DFT results

formula, case, functional, remark, ferroelectric switching barrier [meV per formula unit]
Er-doped polar orthorhombic ZrO2 (Pca2₁) with Er on 6.25% of cation sites and charge-compensating vacancies on 1.56% of O sites, "(111) film, εxx = εyy = 0%, single SQS cell (Zr30Er2O63), lowest unconstrained switching pathway found, 32 f.u. switched", LDA, not checked against measurements, 23.8
Cd-doped wurtzite ZnO with Cd on 8.33% of cation sites, "uniform switching path through layered-hexagonal, (0001) film, ε_biax = -3%, one quasirandom Zn44Cd4O48 cell", HSE06 on r²SCAN+rVV10 geometries, not checked against measurements, 380.9
"(In, Y)-codoped w-AlN with In on 12.5% and Y on 12.5% of cation sites", "stress-free, one Al36In6Y6N48 SQS, most favourable unconstrained ferroelectric reversal path identified in a cell of 48 f.u.", r2SCAN, not checked against measurements, 72.6
"ZrO2 (polar orthorhombic, No. 29) doped with La and Ta on 6.25% and 6.25% of the cation sites respectively", "(001) film, εxx = εyy = -2%, single SQS cell (Zr28La2Ta2O64), lowest unconstrained switching pathway found, 32 f.u. switched", r2SCAN, not checked against measurements, 18.6